DFT results

## (001) MgO/BeO superlattice in the rock-salt structure, 2 and 1 cation planes in turn, stress-free, space group Cm, pseudocubic axes a ≤ b
PBEsol on r2SCAN+rVV10 geometries results
remark: not checked against measurements; the rock-salt cell is probably only metastable; functionals give different forms of the rock-salt cell
average Born effective charge of Mg along the a axis: 1.97 e
average Born dynamical charge of Mg along b: 1.97 e
site-averaged BEC of Mg along c: 1.96 e
average Born effective charge of Be along the a axis: 1.86 e
average Born dynamical charge of Be along b: 1.86 e
site-averaged BEC of Be along c: 1.79 e